Calculated properties

the aqueous cleavage of the Si-N bond of SiF2-NH in the ring SiF2NH(SiH2NH)3 (a cluster model of silicon nitride) by HF2⁻, 3 further explicit waters, etchant at 1 mol/L, associative path / PBE0-D3(BJ)/SMD//B3LYP-D4 (remark: this method missed its lab check; the change with temperature is unreliable; ωB97M-V's Si-N barriers are far below those from measured etch rates) / base-10 logarithm of the per-bond Eyring rate in s⁻¹ at 80 °C and an etchant concentration of 1 mol L⁻¹: 5.7
the aqueous cleavage of the Si-N bond of SiF3-N(CH3)2 (a cluster model of SiCN) by HF2⁻, 3 further explicit waters, etchant at 1 mol/L, associative path / ωB97M-V/C-PCM//B3LYP-D4 (remark: this method missed its lab check; the change with temperature is unreliable; ωB97M-V's Si-N barriers are far below those from measured etch rates) / base-10 logarithm of the per-bond Eyring rate in s⁻¹ at 80 °C and an etchant concentration of 1 mol L⁻¹: 5.5
the aqueous cleavage of the Si-Si bond of SiHF2-SiH3 (a cluster model of silicon) by NH2O⁻, 3 further explicit waters, etchant at 1 mol/L, associative path / LC-ωPBE-D3(BJ)/SMD//B3LYP-D4 (remark: this method missed its lab check; the change with temperature is unreliable) / base-10 logarithm of the per-bond Eyring rate in s⁻¹ at 80 °C and an etchant concentration of 1 mol L⁻¹: 4.2
splitting of the Ge-Ge bond by HF under aqueous conditions in the Ge(GeH₃)(OH)₂-GeH₃ cluster representing germanium, 2 further explicit waters, etchant at 1 mol/L, direct path with no adduct / r2SCAN-D4/SMD//B3LYP-D4 (remark: this method missed its lab check; the change with temperature is unreliable; ωB97M-V's barriers for Ge and SiGe are far above those from measured etch rates) / base-10 logarithm of the per-bond Eyring rate in s⁻¹ at 80 °C and an etchant concentration of 1 mol L⁻¹: -7.4
Sn-O bond cleavage of the Sn(CH₃)(OH)₂-OSn(OH)₂CH₃ cluster for a tin-oxo resist, by H₂PO₄⁻ anion in aqueous solution, 3 further explicit waters, etchant at 1 mol/L, a path on which the metal first binds the new group / r2SCAN-D4/SMD//B3LYP-D4 (remark: this method missed its lab check; the change with temperature is unreliable; rough, as its top isn't a saddle; the metal has fewer neighbors than in many solids, so may react far more easily than its film; the metal may hold too few waters; ωB97M-V's barriers on metals are below measured ones; forms with a further bridge, which can be much lower, were left out) / base-10 logarithm of the per-bond Eyring rate in s⁻¹ at 80 °C and an etchant concentration of 1 mol L⁻¹: 9.1 / base-10 logarithm of the per-bond Eyring rate in s⁻¹ at 160 °C and an etchant concentration of 1 mol L⁻¹: 10.0
aqueous oxidation of the Si-H bond of Si(CH3)3-H (a cluster model of hydrogen-rich SiC or SiCO) by HO2⁻, 3 further explicit waters, etchant at 1 mol/L, multistep oxidation / r2SCAN-D4/SMD//B3LYP-D4 (remark: this method missed its lab check; the change with temperature is unreliable) / base-10 logarithm of the per-bond Eyring rate in s⁻¹ at 80 °C and an etchant concentration of 1 mol L⁻¹: -3.5
reaction of HCl with TiF₃–OTi(OH)₃ (model compound for TiO₂) that cleaves the Ti–O linkage in aqueous solution, 3 further explicit waters, etchant at 1 mol/L, its parts already together, a path on which the metal first binds the new group / PBE0-D3(BJ)/SMD//B3LYP-D4 (remark: this method missed its lab check; the metal has fewer neighbors than in many solids, so may react far more easily than its film; the metal may hold too few waters; ωB97M-V's barriers on metals are below measured ones; forms with a further bridge, which can be much lower, were left out) / log10 of the Eyring rate constant per bond (s⁻¹) at 25 °C and 1 M preassociated etchant: 2.6
aqueous oxidation of the Si-Si bond of SiF-Si at a corner of a ten-atom cage cut from silicon and capped with H, as on a (111) face (a cluster model of silicon) by H2SO5, 3 further explicit waters, etchant at 1 mol/L, its parts already together, one-step oxidation / PBE0-D3(BJ)/SMD//B3LYP-D4 (remark: this method missed its lab check; the change with temperature is unreliable) / log10 of the Eyring rate constant per bond (s⁻¹) at 80 °C and 1 M preassociated etchant: -3.8 / log10 of the Eyring rate constant per bond (s⁻¹) at 130 °C and 1 M preassociated etchant: -3.0
silicon nitride wet-etch step in which aqueous F⁻ with NH₄⁺ breaks the Si-N bond of the model cluster Si(NH₂)₂(OH)-N(SiH₃)₂, 3 further explicit waters, etchant at 1 mol/L, its parts already together, associative path / ωB97M-V/C-PCM//B3LYP-D4 (remark: this method missed its lab check; the change with temperature is unreliable; probably overstates the barrier, as another protonated group would leave first; ωB97M-V's Si-N barriers are far below those from measured etch rates) / log10 of the Eyring rate constant per bond (s⁻¹) at 80 °C and 1 M preassociated etchant: 1.5
Ge–Si bond scission in aqueous Ge(OH)₃-SiH₃, a molecular model of SiGe, by H2O with the aid of NH₃, 3 further explicit waters, etchant at 1 mol/L, associative path / r2SCAN-D4/SMD//B3LYP-D4 (remark: this method missed its lab check; the change with temperature is unreliable; ωB97M-V's barriers for Ge and SiGe are far above those from measured etch rates) / base-10 logarithm of the per-bond Eyring rate in s⁻¹ at 80 °C and an etchant concentration of 1 mol L⁻¹: -5.4
the aqueous oxidation of the Ge-Si bond of Ge(OSiH3)3-SiH3 (a cluster model of SiGe under its native oxide) by peracetic acid, 3 further explicit waters, etchant at 1 mol/L, multistep oxidation / ωB97M-V/C-PCM//B3LYP-D4 (remark: this method missed its lab check; ωB97M-V's barriers for Ge and SiGe are far above those from measured etch rates) / base-10 logarithm of the per-bond Eyring rate in s⁻¹ at 25 °C and an etchant concentration of 1 mol L⁻¹: 1.9
Si–O bond scission in aqueous Si(OSiH₃)F₂-OSiH₃, a molecular model of SiO₂, by H2O with the aid of H₃PO₄, 3 further explicit waters, etchant at 1 mol/L, associative path / ωB97M-V/C-PCM//B3LYP-D4 (remark: this method missed its lab check; the change with temperature is unreliable) / base-10 logarithm of the per-bond Eyring rate in s⁻¹ at 80 °C and an etchant concentration of 1 mol L⁻¹: 2.3 / base-10 logarithm of the per-bond Eyring rate in s⁻¹ at 160 °C and an etchant concentration of 1 mol L⁻¹: 2.1
Si–O bond cleavage by HF in the low-k organosilicate cluster model Si(CH₃)F₂-OSiH₃ in aqueous solution, 3 further explicit waters, etchant at 1 mol/L, associative path / PBE0-D3(BJ)/SMD//B3LYP-D4 (remark: this method missed its lab check; the change with temperature is unreliable) / base-10 logarithm of the per-bond Eyring rate in s⁻¹ at 80 °C and an etchant concentration of 1 mol L⁻¹: 3.0
the aqueous cleavage of the Si-Si bond of SiH(SiH3)(OH)-SiH3 (a cluster model of silicon) by HF with H3O⁺, 3 further explicit waters, etchant at 1 mol/L, its parts already together, associative path / LC-ωPBE-D3(BJ)/SMD//B3LYP-D4 (remark: this method missed its lab check; the change with temperature is unreliable) / log10 of the Eyring rate constant per bond (s⁻¹) at 80 °C and 1 M preassociated etchant: -6.8
reaction of H₃PO₄ with Ti(OH)₃–OTi(OH)₃ (model compound for TiO₂) that cleaves the Ti–O linkage in aqueous solution, 4 further explicit waters, etchant at 1 mol/L, a path on which the metal first binds the new group / r2SCAN-D4/SMD//B3LYP-D4 (remark: this method missed its lab check; the change with temperature is unreliable; a lower path may exist; the metal has fewer neighbors than in many solids, so may react far more easily than its film; the metal may hold too few waters; ωB97M-V's barriers on metals are below measured ones; forms with a further bridge, which can be much lower, were left out) / base-10 logarithm of the per-bond Eyring rate in s⁻¹ at 80 °C and an etchant concentration of 1 mol L⁻¹: 5.4 / base-10 logarithm of the per-bond Eyring rate in s⁻¹ at 160 °C and an etchant concentration of 1 mol L⁻¹: 6.8
Si–O bond cleavage in Si(OH)F₂-OSiH₃ (a cluster model of SiO₂) by F⁻ in aqueous solution, 4 further explicit waters, etchant at 1 mol/L, associative path / PBE0-D3(BJ)/SMD//B3LYP-D4 (remark: this method missed its lab check; the change with temperature is unreliable) / base-10 logarithm of the per-bond Eyring rate in s⁻¹ at 80 °C and an etchant concentration of 1 mol L⁻¹: 3.5
the aqueous cleavage of the Si-Si bond of SiH(SiH3)F-SiH3 (a cluster model of silicon) by NH2O⁻, 3 further explicit waters, etchant at 1 mol/L, associative path / PBE0-D3(BJ)/SMD//B3LYP-D4 (remark: this method missed its lab check; the change with temperature is unreliable) / base-10 logarithm of the per-bond Eyring rate in s⁻¹ at 80 °C and an etchant concentration of 1 mol L⁻¹: 3.9
the aqueous cleavage of the Si-O bond of Si(OSiH3)(OH)2-OH (a cluster model of SiO2) by OH⁻, 3 further explicit waters, etchant at 1 mol/L, associative path / DLPNO-CCSD(T)/CBS//B3LYP-D4 plus ωB97M-V/SMD solvation (remark: this method missed its lab check; the change with temperature is unreliable) / base-10 logarithm of the per-bond Eyring rate in s⁻¹ at 80 °C and an etchant concentration of 1 mol L⁻¹: 4.3
oxidation of the Si–C bond of the SiC or SiCO cluster model Si(OH)F₂–CH₂SiH₃ by CH₃C(O)OOH (aq), 3 further explicit waters, etchant at 1 mol/L, multistep oxidation / PBE0-D3(BJ)/SMD//B3LYP-D4 (remark: this method missed its lab check; the change with temperature is unreliable) / base-10 logarithm of the per-bond Eyring rate in s⁻¹ at 80 °C and an etchant concentration of 1 mol L⁻¹: -5.5
H₃O⁺-assisted Si–O scission of Si(OH)₃-OSi(NH₂)₃ (SiON cluster model) by HF in water, 3 further explicit waters, etchant at 1 mol/L, its parts already together, associative path / LC-ωPBE-D3(BJ)/SMD//B3LYP-D4 (remark: this method missed its lab check; the change with temperature is unreliable) / log10 of the Eyring rate constant per bond (s⁻¹) at 80 °C and 1 M preassociated etchant: 7.8
aqueous-phase acidic hydrolysis of the silicon–nitrogen bond by H₃O⁺ in silicon nitride modeled as the Si(OH)₃-NHSiH₃ cluster, 1 further explicit water, etchant at 1 mol/L, associative path / ωB97M-V/C-PCM//B3LYP-D4 (remark: this method missed its lab check; the change with temperature is unreliable; with so few waters the barrier may be far off; ωB97M-V's Si-N barriers are far below those from measured etch rates) / base-10 logarithm of the per-bond Eyring rate in s⁻¹ at 80 °C and an etchant concentration of 1 mol L⁻¹: 9.4 / base-10 logarithm of the per-bond Eyring rate in s⁻¹ at 160 °C and an etchant concentration of 1 mol L⁻¹: 8.7
Al(OH)₂(H₂O)-PH₂ + H₂O₂ reaction in water (Al–P bond oxidation, cluster model of AlP), 3 further explicit waters, etchant at 1 mol/L, multistep oxidation / ωB97M-V/C-PCM//B3LYP-D4 (remark: this method missed its lab check; the change with temperature is unreliable; B3LYP-D4 and ωB97M-V disagree, so the saddle may be misplaced; probably too high, as this functional overestimates saddles with a long O-O bond; the metal has fewer neighbors than in many solids, so may react far more easily than its film; the metal may hold too few waters; ωB97M-V's barriers on metals are below measured ones) / base-10 logarithm of the per-bond Eyring rate in s⁻¹ at 80 °C and an etchant concentration of 1 mol L⁻¹: 1.7
reaction of HF with Ge(OH)₃–OGe(OH)₃ (model compound for GeO₂) that cleaves the Ge–O linkage in aqueous solution, 2 further explicit waters, etchant at 1 mol/L, associative path / PBE0-D3(BJ)/SMD//B3LYP-D4 (remark: this method missed its lab check; the change with temperature is unreliable) / base-10 logarithm of the per-bond Eyring rate in s⁻¹ at 80 °C and an etchant concentration of 1 mol L⁻¹: 5.1
Si–Si bond-breaking reaction in H2O solution between the OH⁻ anion and a corner Si(OH)-Si unit of the H-saturated Si10 cage representing a silicon (111) facet, 3 further explicit waters, etchant at 1 mol/L, associative path / ωB97M-V/C-PCM//B3LYP-D4 (remark: this method missed its lab check; the change with temperature is unreliable) / base-10 logarithm of the per-bond Eyring rate in s⁻¹ at 80 °C and an etchant concentration of 1 mol L⁻¹: 4.1